Computed values

At the r²SCAN level, VFeIr6 in P4/mmm shows a nearest neighbours (Ir–Ir) of 2.67 Å, a nearest neighbours (V–Ir) of 2.67 Å and a nearest neighbours (Fe–Ir) of 2.69 Å.

At the r²SCAN level, Ti3AlC in Cmcm shows a volume of 14.3 Å³/atom.